Computed values

CsRb2Ca2Br7 in I4/mmm was studied in r2SCAN+rVV10, where its mean atoms-in-molecules (AIM) basin volume for Cs equals 40.5 Å³, its mean atoms-in-molecules (AIM) basin volume for Rb equals 31.4 Å³, its mean atoms-in-molecules (AIM) basin volume for Ca equals 13.0 Å³ and its mean atoms-in-molecules (AIM) basin volume for Br equals 43.2 Å³.
orthorhombic Cu1 Hf1 Sn1 Zn1 in No. 47 was studied in r2SCAN, where its mean atoms-in-molecules (AIM) basin volume for Hf equals 15.0 Å³, its mean atoms-in-molecules (AIM) basin volume for Cu equals 15.8 Å³, its mean atoms-in-molecules (AIM) basin volume for Zn equals 15.9 Å³ and its mean atoms-in-molecules (AIM) basin volume for Sn equals 22.1 Å³.
Within r2SCAN+rVV10, orthorhombic Al1 Bi2 Cs1 Rb2 in No. 72 is found to have a mean atoms-in-molecules (AIM) basin volume for Cs of 43.3 Å³, a mean atoms-in-molecules (AIM) basin volume for Rb of 34.5 Å³, a mean atoms-in-molecules (AIM) basin volume for Al of 15.2 Å³ and a mean atoms-in-molecules (AIM) basin volume for Bi of 64.3 Å³.
rhombohedral Cu3 La1 Te3 in No. 148 was studied in r2SCAN+rVV10, where its mean atoms-in-molecules (AIM) basin volume for La equals 22.6 Å³, its mean atoms-in-molecules (AIM) basin volume for Cu equals 15.8 Å³ and its mean atoms-in-molecules (AIM) basin volume for Te equals 34.8 Å³.
monoclinic Br6 Rh1 Tl1 in No. 12 was studied in r2SCAN+rVV10, where its mean atoms-in-molecules (AIM) basin volume for Tl equals 21.2 Å³, its mean atoms-in-molecules (AIM) basin volume for Rh equals 14.4 Å³ and its mean atoms-in-molecules (AIM) basin volume for Br equals 35.0 Å³.
orthorhombic La3 Ni1 in No. 62 was studied in r2SCAN, where its mean atoms-in-molecules (AIM) basin volume for La equals 30.5 Å³ and its mean atoms-in-molecules (AIM) basin volume for Ni equals 26.8 Å³.
hexagonal Bi1 Ga5 In5 in No. 187 was studied in r2SCAN, where its mean atoms-in-molecules (AIM) basin volume for In equals 26.2 Å³, its mean atoms-in-molecules (AIM) basin volume for Ga equals 19.9 Å³ and its mean atoms-in-molecules (AIM) basin volume for Bi equals 35.1 Å³.
orthorhombic Al3 Am1 Eu1 O7 in No. 35 was studied in r2SCAN, where its mean atoms-in-molecules (AIM) basin volume for Eu equals 17.4 Å³, its mean atoms-in-molecules (AIM) basin volume for Al equals 3.5 Å³, its mean atoms-in-molecules (AIM) basin volume for Am equals 19.1 Å³ and its mean atoms-in-molecules (AIM) basin volume for O equals 16.0 Å³.
tetragonal Mg1 Pt4 Si3 Sr2 in No. 115 was studied in r2SCAN, where its mean atoms-in-molecules (AIM) basin volume for Sr equals 17.1 Å³, its mean atoms-in-molecules (AIM) basin volume for Mg equals 5.9 Å³, its mean atoms-in-molecules (AIM) basin volume for Pt equals 26.5 Å³ and its mean atoms-in-molecules (AIM) basin volume for Si equals 14.4 Å³.
Within r2SCAN+U, monoclinic F4 Mn1 Zn1 in No. 15 is found to have a mean atoms-in-molecules (AIM) basin volume for Zn of 8.8 Å³, a mean atoms-in-molecules (AIM) basin volume for Mn of 10.1 Å³ and a mean atoms-in-molecules (AIM) basin volume for F of 12.7 Å³.
Within r2SCAN, tetragonal Mo1 Nb5 W4 in No. 123 is found to have a mean atoms-in-molecules (AIM) basin volume for Nb of 14.5 Å³, a mean atoms-in-molecules (AIM) basin volume for W of 19.3 Å³ and a mean atoms-in-molecules (AIM) basin volume for Mo of 18.1 Å³.
Within r2SCAN+rVV10, triclinic Br1 Cl6 Rb2 Sb1 in No. 2 is found to have a mean atoms-in-molecules (AIM) basin volume for Rb of 28.6 Å³, a mean atoms-in-molecules (AIM) basin volume for Sb of 12.6 Å³, a mean atoms-in-molecules (AIM) basin volume for Br of 42.8 Å³ and a mean atoms-in-molecules (AIM) basin volume for Cl of 32.1 Å³.
tetragonal Al2 Cu2 Pt1 Rh1 Ti2 in No. 115 was studied in r2SCAN, where its mean atoms-in-molecules (AIM) basin volume for Ti equals 9.5 Å³, its mean atoms-in-molecules (AIM) basin volume for Rh equals 23.6 Å³, its mean atoms-in-molecules (AIM) basin volume for Pt equals 25.9 Å³, its mean atoms-in-molecules (AIM) basin volume for Cu equals 14.7 Å³ and its mean atoms-in-molecules (AIM) basin volume for Al equals 7.2 Å³.
Mn3As2 in Cmc21 was studied in r2SCAN, where its mean atoms-in-molecules (AIM) basin volume for Mn equals 12.7 Å³ and its mean atoms-in-molecules (AIM) basin volume for As equals 23.8 Å³.
Within r2SCAN, hexagonal C2 Ga1 Sn1 Ti4 in No. 187 is found to have a mean atoms-in-molecules (AIM) basin volume for Ti of 9.8 Å³, a mean atoms-in-molecules (AIM) basin volume for Ga of 22.5 Å³, a mean atoms-in-molecules (AIM) basin volume for Sn of 25.4 Å³ and a mean atoms-in-molecules (AIM) basin volume for C of 13.5 Å³.
Within r2SCAN, rhombohedral Ca3 O6 Ru1 in No. 148 is found to have a mean atoms-in-molecules (AIM) basin volume for Ca of 12.0 Å³, a mean atoms-in-molecules (AIM) basin volume for Ru of 9.4 Å³ and a mean atoms-in-molecules (AIM) basin volume for O of 15.2 Å³.